Calculations on Al1 Cu1 Ru2 (space group No. 123) with optPBE-vdW yield an electronic DOS in a window of about ±0.2 eV centered on the Fermi energy of 0.896 states/eV per atom, a Voigt–Reuss–Hill shear modulus of 95.75 GPa, a polycrystalline Young's modulus (Hill) of 248.3 GPa, an elastic tensor component C11 of 375.6 GPa, an elastic tensor component C12 of 65.89 GPa and an elastic tensor component C13 of 169.4 GPa. Calculations on Hf2OsIn (space group P4/mmm) (on the lattice of Hf2FeIn) with DFT-PBEsol yield an electronic DOS in a window of about ±0.2 eV centered on the Fermi energy of 0.691 states/eV per atom. Calculations on Ca1 Cu3 O4 (space group No. 65) (uniaxially strained by -0.5% along [010]) with DFT-PBEsol yield an electronic DOS in a window of about ±0.2 eV centered on the Fermi energy of 0.322 states/eV per atom, a spin polarization ratio near the Fermi energy of -0.20 % and a maximum site-projected spin moment of 0.139 μB. Calculations on S1 V1 (space group No. 62) (uniaxially strained by +1.6% along [100]) with DFT-PBEsol yield an electronic DOS in a window of about ±0.2 eV centered on the Fermi energy of 0.908 states/eV per atom, a strain energy per atom of 1.226 meV per atom and an applied uniaxial stress (σ > 0 for tension) of 1.932 GPa. With DFT-PBEsol, we obtain for Cu3 Pt1 (space group No. 129) an electronic DOS in a window of about ±0.2 eV centered on the Fermi energy of 0.517 states/eV per atom. With SCAN, we obtain for HfTa2C (space group Cmmm) an electronic DOS in a window of about ±0.2 eV centered on the Fermi energy of 0.516 states/eV per atom and a ⟨vF⟩ of 4.156 10⁵ m/s. With DFT-PBEsol, we obtain for Ti3NbC2N2 (space group R-3m) (at 3 GPa) an electronic DOS in a window of about ±0.2 eV centered on the Fermi energy of 0.359 states/eV per atom. Calculations on Cr6 Pd1 Ru1 (space group No. 200) with r2SCAN+rVV10 yield an electronic DOS in a window of about ±0.2 eV centered on the Fermi energy of 1.110 states/eV per atom. Calculations on Al4 Ir3 Pt1 (space group No. 229) with DFT-r2SCAN yield an electronic DOS in a window of about ±0.2 eV centered on the Fermi energy of 0.505 states/eV per atom. Calculations on Cd5 Sc4 Ta1 (space group No. 123) with DFT-PBEsol yield an electronic DOS in a window of about ±0.2 eV centered on the Fermi energy of 0.946 states/eV per atom, a Voigt–Reuss–Hill shear modulus of 29.47 GPa, a polycrystalline Young's modulus (Hill) of 79.28 GPa, an elastic tensor component C11 of 90.60 GPa, an elastic tensor component C12 of 79.31 GPa and an elastic tensor component C13 of 82.48 GPa. With DFT-PBEsol, we obtain for Ni3 V1 Zr2 (space group No. 166) an electronic DOS in a window of about ±0.2 eV centered on the Fermi energy of 1.297 states/eV per atom. Calculations on Al1 La2 Mn1 O6 (space group No. 148) with TASK yield an electronic DOS in a window of about ±0.2 eV centered on the Fermi energy of 0.309 states/eV per atom, a spin polarization ratio near the Fermi energy of 100 % and a maximum site-projected spin moment of 3.838 μB. With BEEF-vdW, we obtain for S3 Sc2 Se3 Zr2 (space group No. 6) (remark: doubtful) an electronic DOS in a window of about ±0.2 eV centered on the Fermi energy of 0.286 states/eV per atom. With DFT-r2SCAN, we obtain for CaMgPd2Si2 (space group P-3m1) (+1% uniaxial strain along [11-20], other dimensions held) an electronic DOS in a window of about ±0.2 eV centered on the Fermi energy of 0.393 states/eV per atom, a strain energy per atom of 1.133 meV per atom and an applied uniaxial stress (σ > 0 for tension) of 1.864 GPa. With DFT (LDA), we obtain for Fe5 Hf4 Zr1 (space group No. 123) an electronic DOS in a window of about ±0.2 eV centered on the Fermi energy of 0.487 states/eV per atom. With DFT-r2SCAN, we obtain for Co2 Nb1 Ni1 Si5 (space group No. 156) (uniaxially strained by +0.5% along [1-100]) an electronic DOS in a window of about ±0.2 eV centered on the Fermi energy of 0.215 states/eV per atom, a strain energy per atom of 0.210 meV per atom and an applied uniaxial stress (σ > 0 for tension) of 1.148 GPa.